Within revTPSS, Hf$_{2}$In (space group P6$_{3}$/mmc) is found to have a N(E) within ~0.4 eV of E$_{F}$ of 0.985 states/eV per atom.

NbZnPt$_{2}$ (space group P4/mmm) was studied in HSE06, where its cell volume per atom equals 15.4 A^3/atom.

Within PET-OMat-S (machine-learned potential), GaAlSe2 (space group Pnma) is found to have a B$_{0}$ of 21 GPa.

HfCoGe$_{2}$ (space group P4/nmm) (+4.5% biaxial (110) strain at constant perpendicular cell length) was studied in HSE06 (remark: doubtful: the k-mesh, or the interpolation on it, may be too coarse), where its N(E) within ~0.2 eV of E$_{F}$ equals 0.303 states/eV per atom.

Within PBEsol, LaAuAl$_{3}$ (space group I4mm) is found to have an E$_{f}$ of -0.67 eV/atom.

Within r²SCAN+SOC, ScTiP$_{2}$ (space group I4$_{1}$/amd) is found to have a N(E) within ~0.2 eV of E$_{F}$ of 0.442 states/eV per atom.

Within PET-OMat-S (machine-learned potential), Nb$_{6}$Pt$_{3}$Cu$_{2}$Ni (space group C2/m) is found to have a cell volume per atom of 15.7 A^3/atom.

Within PBEsol, Ag$_{2}$PbO$_{2}$ (space group C2/c) is found to have an average high-frequency dielectric constant of 8.292 and an isotropically averaged refractive index n(λ → ∞) of 2.880.

Within PBEsol, RuCu8 (space group I4/mmm) (on the lattice of RuNi8) is found to have a N(E) within ~0.2 eV of E$_{F}$ of 0.628 states/eV per atom.

Within PBEsol, HfV$_{2}$B$_{6}$ (space group P6/mmm) is found to have an elastic modulus C$_{33}$ of 451.9 GPa, an elastic modulus C$_{44}$ of 233.0 GPa, a ν$_{H}$ of 0.170, a polycrystalline longitudinal sound velocity of 8.856 km/s, an aggregate shear-wave velocity V$_{S}$ of 5.586 km/s and a Debye temperature Θ$_{D}$ from the average sound velocity of 899.7 K.

Y2C electride (space group R-3m) (+1.6% biaxial strain in the (0001) plane, other dimensions held) was studied in r²SCAN+D3(BJ)-ATM, where its N(E) within ~0.2 eV of E$_{F}$ equals 0.783 states/eV per atom, its mean carrier speed at the Fermi energy equals 2.141 10⁵ m/s, its energy difference ΔE with respect to the unstrained lattice equals 7.300 meV per atom and its mean in-plane normal stress in the tension-positive convention equals 3.101 GPa.

Mo$_{2}$TaVC$_{4}$ (space group R$\bar{3}$m) was studied in r²SCAN+SOC, where its cell volume per atom equals 10.2 A^3/atom.

HgGe2ZnTe4 (space group C2/m) was studied in r²SCAN+rVV10, where its calculated bandgap equals 0.00 eV.

Within GLLB-SC, TiSiC$_{2}$ (space group R3m) is found to have a calculated E$_{g}$^dir of 2.497 eV.

HfSiC$_{2}$ (space group Cm) was studied in r²SCAN-L (remark: doubtful: it includes the strain energy of another functional's geometry), where its E$_{f}$ equals -0.18 eV/atom.

Within PBEsol, Sn$_{2}$HfSiO$_{8}$ (space group C2/m) is found to have an aggregate shear-wave velocity V$_{S}$ of 3.859 km/s and a Debye temperature Θ$_{D}$ from the average sound velocity of 575.1 K.

Sc$_{3}$RuRh$_{2}$ (space group P$\bar{3}$m1) was studied in optB88-vdW (remark: doubtful: it includes the strain energy of another functional's geometry), where its alloy formation enthalpy from the Pm$\bar{3}$m parent compounds ScRh and ScRu equals -32.53 meV per atom.

FeB-type TiSi (space group Pnma) was studied in optB86b-vdW, where its cell volume per atom equals 14.8 A^3/atom.

Within PBEsol, ordered Ga$_{0.25}$Al$_{0.75}$N (space group Amm2) (-1.5% biaxial (001) strain at constant perpendicular cell length) is found to have an energy difference ΔE with respect to the unstrained lattice of 7.020 meV per atom and a mean in-plane normal stress in the tension-positive convention of -7.035 GPa.

Within rev-vdW-DF2, YLuBiO$_{2}$ (space group I4mm) (remark: doubtful: it includes the strain energy of another functional's geometry) is found to have an E$_{f}$ of -2.82 eV/atom.

Within HSE06, Hg$_{2}$V$_{2}$O$_{7}$ (space group C2/m) is found to have a calculated E$_{g}$^dir of 3.424 eV.

MgCd$_{6}$O$_{7}$ (space group Imm2) was studied in r²SCAN, where its calculated bandgap equals 0.36 eV.

ordered ZnSe$_{0.5}$Te$_{0.5}$ (space group P3m1) was studied in PBEsol, where its Debye temperature Θ$_{D}$ from the average sound velocity equals 242.0 K.

Ta$_{5}$Ru (space group C2/m) (ε_[010] = -1.5%, uniaxial) was studied in r²SCAN, where its cell volume per atom equals 17.1 A^3/atom.